Q: What does optB86b-vdW give for an antiparallel bilayer of PtSe2 on SnS2 in AbC CbA stacking (stacking written from the bottom layer up, anion sites capitalized, lattice mismatch fully accommodated by strain) (remark: not checked against measurements)?
A: The electrostatic potential step (vacuum above minus below) is -13.9 mV.

Task: estimate the DFT (LDA) result for a 5-layer stack of WSe2 in AbA CaC AbA BcB CbC stacking (sites lettered from the bottom, anions in capitals) (remark: not checked against measurements; the LDA lacks long-range dispersion).
Answer: interlayer binding energy (per interface) 12.69 meV/Å²

Task: estimate the LAK on r2SCAN geometries result for an O atom (bonded to 1 In and 2 Ga; 2.70 Å from the defect) at an O vacancy holding two H (charge 0; as two H on metals; the missing O was bonded to 1 In, 1 Ga and 1 Zn; nearest metals Ga at 1.9 Å, Zn at 2.3 Å, In at 2.5 Å, Ga at 2.8 Å and Ga at 3.1 Å) in glassy InGaZnO4 (remark: such values missed their lab check; a learned potential made the glass; includes a lasting rearrangement of the glass).
Answer: quadrupole coupling C_Q of ¹⁷O 4.76 MHz

Q: What does a collision-limit estimate on r2SCAN-D4//PBE0-D3(BJ) give for the gas-phase reaction Mo(NEt2)5 → Mo(NEt2)4 + NEt2 (remark: not checked against measurements)?
A: The log10 of an upper bound on the high-pressure rate constant in s⁻¹ (200 °C) is 10.0, the log10 of an upper bound on the high-pressure rate constant in s⁻¹ (300 °C) is 11.7 and the log10 of an upper bound on the high-pressure rate constant in s⁻¹ (400 °C) is 12.9.

Task: estimate the rev-vdW-DF2 with HSE06 band edges result for N on F's site in rutile MgF2 (P42/mnm) (with the pure elements as reservoirs) (remark: not checked against measurements).
Answer: formation energy with Fermi level in mid gap 8.68 eV and most stable charge with Fermi level in mid gap 0.00 e

Task: estimate the r2SCAN+rVV10 result for Pt_6 on monolayer h-BN (most stable horizontal arrangement) (remark: the program warned about an electronic state; the flat form isn't level).
Answer: shortest Pt-Pt distance within the cluster 2.43 Å, shortest distance to a surface B atom 2.36 Å, net Bader charge on the cluster -0.08 e, net Hirshfeld spin moment on the cluster 4.0 μB and adhesion energy against the free cluster frozen in this shape (positive if bound) 1.62 eV

Q: What does DFT-HSE06 give for (Ca, Zr)-codoped w-GaN with Ca on 12.5% and Zr on 12.5% of cation sites (0 GPa, Ga36Ca6Zr6N48 quasirandom supercell, single configuration) (remark: not checked against measurements)?
A: The electromechanical coupling kt² is 6.3 %.

Q: What does ωB97X-D3(BJ) give for the gas-phase ligand-exchange reaction SiBr4 + SiH3N(CH3)2 → SiBr3N(CH3)2 + SiH3Br?
A: The activation entropy at 298 K and 1 bar (from separated reactants, singlet path) is -199.0 J/(mol K) and the zero-point contribution to the activation enthalpy (from separated reactants, singlet path) is 10.3 kJ/mol.

Q: What does DFT-r2SCAN give for amorphous indium zinc oxide (5:1 In:Zn) with one O replaced by N (charge -1, as a nitride ion, with N bonded to Zn at 1.88 Å, Zn at 1.97 Å, In at 2.05 Å, In at 2.35 Å) (remark: a learned potential made the glass; in a larger cell the conduction band may take its electrons)?
A: The highest harmonic wavenumber of the defect's atoms, with the host held is 693 cm-1 and the Bader charge of that N is -1.48 e.

Task: estimate the RPBE//rev-vdW-DF2 result for CH3CCHCC_ads on molybdenum (321) (remark: the same calculation in rev-vdW-DF2 missed its lab check).
Answer: formation energy (against CH4(g) and H2(g)) 5.12 eV

Q: What does scalar-relativistic r2SCAN give for the argon–vanadium neutral-atom pair in isolation (lowest electronic state identified)?
A: The energy of the next electron configuration found above the lowest (0.9 Å apart) is 0.48 eV, the energy of the next electron configuration found above the lowest (1 Å apart) is 0.64 eV, the energy of the next electron configuration found above the lowest (1.1 Å apart) is 0.22 eV, the energy of the next electron configuration found above the lowest (1.2 Å apart) is 0.09 eV, the energy of the next electron configuration found above the lowest (1.3 Å apart) is 0.02 eV and the energy of the next electron configuration found above the lowest (1.4 Å apart) is 0.06 eV.

Q: What does RPBE give for the Σ97 (5 5 12)[1-10] symmetric tilt grain boundary in bcc W (remark: the same calculation in r2SCAN missed its lab check)?
A: The grain boundary energy is 1.889 J/m².

Q: What does harmonic transition-state theory on rev-vdW-DF2 give for the Langmuir–Hinshelwood reaction NH3* + O* → NH2* + OH* on the Si termination of PtSi(011) (axis convention b < a < c) (remark: this method missed its lab check on barriers; no saddle, as the path falls straight to the products)?
A: The log10 of the backward rate constant in s⁻¹ (300 °C, per site at unit coverages) is 2.3.

Q: What does DFT-r2SCAN give for an In atom (bonded to 5 O; 3.83 Å from the defect) at an O vacancy (charge 0; the missing O was bonded to 3 In and 1 Zn; nearest metals Zn at 1.5 Å, In at 2.0 Å, In at 2.4 Å, In at 2.7 Å and In at 3.4 Å) in amorphous In-Ga-Zn-O (In:Ga:Zn = 3:1:2) (remark: such values missed their lab check, which had only other elements; a learned potential made the glass; includes a lasting rearrangement of the glass)?
A: The quadrupole coupling C_Q of ¹¹⁵In is -173 MHz and the field-gradient asymmetry η is 0.22.

Q: What does r2SCAN+rVV10 give for a top Al atom (originally bonded to 2 O and 2 F) carrying 1 CH3 (the surface has 1 F fewer) on amorphous Al2O3 with 7.2 F per nm² (1.11 nm² cell) (remark: one patch of a glass that a learned potential made; the surface is metastable, as it has a lower form)?
A: The Bader charge of the Al atom is 2.52 e, the total Bader charge of the ligands is -0.74 e, the outward displacement of the Al atom is 0.07 Å, the length of the Al atom's shortest bond to the surface is 1.78 Å and the number of the Al atom's remaining bonds to the surface is 3.

Q: What does DFT-HSE06 give for a Ge dangling bond (backed by three Ge) near the interface of HfO2 on Ge(001) (0.7 Å into the Ge from interface 2, the lower (001) face of Ge against HfO2, total charge +1, reaction: Ge-H + H on an anion → bare Ge + H2) (remark: one path at one site in one model; the end was held apart, and is no minimum; the H2 is bound to the site; not checked against measurements)?
A: The energy of the final state relative to the neutral dangling bond alone, H2 in the gas and a hole at the valence edge of Ge is 0.24 eV.

Q: What does HSE06 on r2SCAN geometries give for an In atom (bonded to 5 O at 2.12 to 2.19 Å) in amorphous In-Ga-Zn-O (In:Ga:Zn = 5:1:3) (pristine, quenched model 1) (remark: such values missed their lab check, which had only other elements; a learned potential made the glass)?
A: The quadrupole coupling C_Q of ¹¹⁵In is -197 MHz.

Q: What does PBE0-D3(BJ) give for gaseous Ge(nBu)Cl3?
A: The dipole moment is 3.34 D, the HOMO energy is -8.78 eV, the calculated HOMO-LUMO gap is 7.47 eV, the zero-point energy is 333.6 kJ/mol, the standard entropy at 298 K is 457 J/(mol K) and the harmonic wavenumber of the strongest infrared band is 431 cm-1.

Task: estimate the PBEsol ΔSCF on r2SCAN+rVV10 geometries result for a surface O atom (bonded to Ti, and to Ti of the adsorbate; accepting an H bond from O; level with the adsorbate-free surface's top heavy atom) beside the adsorbed product of the step O-H* + Ti(NMe2)4 → O-Ti(NMe2)3* + HNMe2 on hydroxyl-covered anatase TiO2(001) with a terminal OH density of 4.7 × 10¹⁴ cm⁻² (surface concentration Γ = 0.78 nm⁻²) (remark: its lab check passed, but had no case like this; the real surface's full reconstruction is left out; the product may have lower forms).
Answer: core-level O 1s binding energy (from the vacuum level of the adsorbate-free surface, calibrated to one measured line) 535.67 eV and core-level O 1s binding-energy shift (relative to the substrate's own line) -0.01 eV

Task: estimate the DFT-PBEsol result for an ordered alloy with Pb substituting for 1 of 16 Si atoms in Si (Fd-3m, No. 227) (Si15Pb (F-43m), uncharged cell, pure shear stress on (111) along [11-2], other stresses zero) (remark: not checked against measurements; earlier instabilities weren't tested).
Answer: ideal shear strength (first peak of the true stress) 5.42 GPa, engineering shear strain at the peak stress 26.9 % and change in the ideal shear strength from the pure host's -19.1 %

Task: estimate the DFT-r2SCAN result for the boron–gallium complex (B(Si)–Ga(Si)) in low quartz (SiO2) (charge -1, C1 symmetry, atom: the defect's B, with 4 O as neighbours).
Answer: on-site force constant (stiffest axis, with all other atoms held) 32.9 eV/Å², on-site force constant (middle axis, with all other atoms held) 24.2 eV/Å² and on-site force constant (softest axis, with all other atoms held) 17.7 eV/Å²

Task: estimate the ωB97X-D3(BJ) result for gaseous BCl3(NH3)⁻ (doublet, in loosely held pieces, anion of: amminetrichloroboron) (remark: the ion is at best metastable).
Answer: zero-point energy 1.155 eV, lowest harmonic wavenumber 65 cm-1 and highest harmonic wavenumber 3582 cm-1

Q: What does B2GP-PLYP-D3(BJ)//ωB97X-D3(BJ) give for the gas-phase dissociative ionization e⁻ + HOI → OH + I⁺ + 2 e⁻ (remark: not checked against measurements)?
A: The thermochemical threshold energy at 0 K is 12.18 eV.

Task: estimate the r2SCAN+rVV10//rev-vdW-DF2 result for the dissociation step *CCO → *CO + *C on the (111) facet of Ir (remark: the same calculation in rev-vdW-DF2 missed its lab check).
Answer: activation barrier from the adsorbed reactant 0.39 eV

Task: estimate the CCSD(T)//ωB97X-D3(BJ) result for the gas-phase ligand-exchange reaction PtCl2(CO)2 + AlH(CH3)2 → PtHCl(CO)2 + Al(CH3)2Cl (remark: not checked against measurements).
Answer: reaction enthalpy at 298 K -151.6 kJ/mol

Task: estimate the transition-state theory on rev-vdW-DF2//r2SCAN+rVV10 result for the reaction C4H12NOSi* + H* → C4H13NOSi at a full inhibitor layer of bis(dimethylamino)dimethylsilane (bound by SiMe2(NMe2)2 + H* → SiC4H12N* + C2H7N; 3.1 per nm²) on amorphous Ta2O5 surface bearing 4.7 OH groups per nm² (1.27 nm² supercell) (remark: r2SCAN+rVV10 missed its lab check on layers' densities and losses; one patch of a glass that a learned potential made; the loss may only thin the layer; the slab has a lower form).
Answer: log10 of the net rate per site in s⁻¹, ignoring competing reactions (150 °C) -0.8, log10 of the net rate per site in s⁻¹, ignoring competing reactions (250 °C) 3.2, log10 of the net rate per site in s⁻¹, ignoring competing reactions (350 °C) 6.0 and log10 of the net rate per site in s⁻¹, ignoring competing reactions (450 °C) 8.0

Q: What does scalar-relativistic ωB97M-V give for the magnesium–copper neutral-atom pair in isolation (b = 0 trajectory on the lowest electronic state found, as a function of relative translational energy) (remark: not checked against measurements)?
A: The distance of closest approach (at 1000 eV) is 0.4401 Å and the distance of closest approach (at 3000 eV) is 0.2909 Å.

Q: What does HSE06 on r2SCAN geometries give for an O atom (neighbours Ga at 1.90 Å (which has 4 O), In at 2.09 Å (5 O), Ga at 2.15 Å (4 O), In at 2.48 Å (6 O); 2.28 Å from the defect) at an O vacancy (charge +1; the missing O was bonded to 2 In and 2 Ga; nearest metals Ga at 1.8 Å, Ga at 1.9 Å, In at 2.6 Å, In at 2.9 Å and Ga at 3.4 Å) in indium gallium oxide (amorphous, 2 In per 1 Ga) (remark: not checked against measurements; a learned potential made the glass; this form is never the stable one in HSE06)?
A: The isotropic ¹⁷O hyperfine coupling is -52.3 MHz, the principal ¹⁷O hyperfine value (smallest in size) is -41.1 MHz, the principal ¹⁷O hyperfine value (middle in size) is -41.3 MHz and the principal ¹⁷O hyperfine value (largest in size) is -74.6 MHz.

Q: What does RPBE on rescaled r2SCAN geometries give for the Si-F complex (substitutional Si and off-center substitutional F on two Al sites) in Al (Fm-3m, No. 225) (supercell size: 108 sites) (remark: the same calculation in r2SCAN missed its lab check on indium's pairs in Cu and Ag; takes r2SCAN's k-mesh correction, which is too large for this functional; may include binding to the vacancy beside F)?
A: The binding energy (of the most stable configuration found, positive if they attract) is 0.075 eV.

Q: What does PBE0-D3(BJ)//ωB97X-D3(BJ) give for the dissociation of an isolated PI2 molecule into PI and I⁻ upon capture of a free electron (remark: not checked against measurements)?
A: The thermochemical threshold energy at 0 K is -0.85 eV.

Task: estimate the HSE06 on r2SCAN+rVV10 geometries result for polar o-ZrO2 with 6.25% of the cations replaced by Gd and 1.56% of the O sites left vacant as compensation (ε = -2% (biaxial), (111) film, Zr30Gd2O63 SQS supercell, uniform P reversal, oxygen moving across the cation planes via a Pbcm structure) (remark: the polar phase is strongly distorted; 4f levels left out).
Answer: calculated band gap (at the transition state) 4.53 eV

Q: What does ωB97M-V//ωB97X-D3(BJ) give for the reaction La(SH)2⁺(g) → La(SH)(g) + SH⁺(g) (remark: not checked against measurements; spin-contaminated)?
A: The dissociation energy at 0 K is 8.56 eV.